At the r2SCAN+rVV10 level, BaMnRhP₂ in I4̄m2 shows a density of states N(E) averaged over approximately E_F ± 0.2 eV of 0.502 states/eV per atom.

At the PBEsol level, Ti₂B in R3̄m shows a density of states N(E) averaged over approximately E_F ± 0.2 eV of 0.913 states/eV per atom and an avg. Fermi velocity v_F of 2.367 10⁵ m/s.

According to PBEsol, Zr₂BiSb in R3m has a density of states N(E) averaged over approximately E_F ± 0.2 eV of 0.300 states/eV per atom and an avg. Fermi velocity v_F of 3.022 10⁵ m/s.

At the PBEsol level, MgZr₃ in P6̄m2 shows a density of states N(E) averaged over approximately E_F ± 0.2 eV of 0.880 states/eV per atom, an avg. Fermi velocity v_F of 3.347 10⁵ m/s, a G_H of 24.19 GPa, an isotropic Young's modulus in the Voigt–Reuss–Hill (VRH) scheme of 65.67 GPa, an elastic modulus C11 of 108.1 GPa and an elastic modulus C12 of 62.57 GPa.

At the optB88-vdW level, MgTi2Rh3 in P4/mmm shows a density of states N(E) averaged over approximately E_F ± 0.2 eV of 0.785 states/eV per atom.

According to PBEsol, Sc₂TiS₄ in Cmmm has a density of states N(E) averaged over approximately E_F ± 0.2 eV of 0.612 states/eV per atom, a G_H of 54.44 GPa, an isotropic Young's modulus in the Voigt–Reuss–Hill (VRH) scheme of 134.3 GPa, a ν (Hill average) of 0.234, a longitudinal sound velocity v_l (polycrystalline) of 6.761 km/s and a polycrystalline shear wave velocity of 3.985 km/s.

At the BLYP level, CaMg2La in Fm-3m shows a density of states N(E) averaged over approximately E_F ± 0.2 eV of 1.012 states/eV per atom and an avg. Fermi velocity v_F of 3.288 10⁵ m/s.

According to r2SCAN+SOC, TaMo₄ in I4/m has a density of states N(E) averaged over approximately E_F ± 0.2 eV of 0.446 states/eV per atom.